Calculated properties

Crystal, Space group, Case, Method, Remark, Relative change in the (001) interplanar spacing [%]
Ag2ZnSiS4, I-4, -3% biaxial strain in the (001) plane, HSE06, -, 4.136
AgFe₈, #139, -3.6% biaxial strain in the (001) plane, GGA-PBEsol, -, 5.720
ZrHf₄N₄, #87, -1% biaxial strain in the (001) plane, r²SCAN, -, 0.991
PtFeHf₂Sb₂, #122, +1.2% biaxial strain in the (001) plane, HSE06, -, -0.847
Al₃Mn, #136, -0.8% biaxial strain in the (001) plane, GGA-PBEsol, -, 1.025
ordered Sr₂.₅Ca₀.₅Cd₂, #123, -2% biaxial strain in the (001) plane, r²SCAN, -, 1.716
CoMn₂Ge, #123, +3% biaxial strain in the (001) plane, GGA-PBEsol, -, -3.061
PtCoCu6, P4/mmm, +1.6% biaxial strain in the (001) plane, GGA-PBEsol, -, -2.526
D023 MnPd3, I4/mmm, -3% biaxial strain in the (001) plane, r²SCAN, -, 4.196
InLaCa₂Si, #107, -1% biaxial strain in the (001) plane, r²SCAN, -, 0.551
GaRu₂Sc₃, #123, +1% biaxial strain in the (001) plane, r²SCAN, -, -0.994
AlTlPo₂, #140, +4.5% biaxial strain in the (001) plane, HSE06, -, -2.084
Mn₂YbGe₂, #139, -1.6% biaxial strain in the (001) plane, r²SCAN, not the ground state, 1.020
Ga₂CuIr₂FeTi₂, #115, -1.5% biaxial strain in the (001) plane, GGA-PBEsol, -, 2.109
ordered Mg₀.₄Hg₀.₄Zn₀.₂Te, #119, +1% biaxial strain in the (001) plane, r²SCAN, -, -1.320
ordered In₀.₇₅Ga₀.₂₅As, #139, +0.8% biaxial strain in the (001) plane, r²SCAN, -, -0.325
zircon-type VScO₄, -, +1% biaxial strain in the (001) plane, HSE06, -, -0.666
ZnNaSb, #129, +1.5% biaxial strain in the (001) plane, r²SCAN, -, -1.036
Cu2HgSnS4, I-42m, -2% biaxial strain in the (001) plane, r²SCAN, -, 2.668
NbTiN₂, #123, +1.6% biaxial strain in the (001) plane, r²SCAN, -, -0.618
SnPbO₃, #140, +0.75% biaxial strain in the (001) plane, HSE06, -, -0.609
ordered Mg₀.₅Zn₀.₅O, #122, -0.75% biaxial strain in the (001) plane, GGA-PBEsol, -, 1.072
Ga₂CuPtSr, #129, +1.5% biaxial strain in the (001) plane, r²SCAN, -, -2.186
Al₄Ni₂CoFeIr₄Zr₄, #121, +3% biaxial strain in the (001) plane, GGA-PBEsol, -, -3.981
Ni₂PtCoSi₄, #107, -1.2% biaxial strain in the (001) plane, r²SCAN, -, 1.236
IrCo₅, #123, -0.5% biaxial strain in the (001) plane, GGA-PBEsol, -, 0.671
HfTiIr4Zn2, I-4m2, -0.8% biaxial strain in the (001) plane, r²SCAN, -, 1.513
HgCdOTe, #81, +0.75% biaxial strain in the (001) plane, r²SCAN, -, -1.211
RhMo, #123, -1.6% biaxial strain in the (001) plane, r²SCAN, -, 1.397
D022 Pt₃V, -, +2.4% biaxial strain in the (001) plane, GGA-PBEsol, -, -2.762
Cu₂SrO₂, #141, +1% biaxial strain in the (001) plane, r²SCAN, -, -0.671
Au₂Nb₃, #139, +0.5% biaxial strain in the (001) plane, r²SCAN, -, -0.475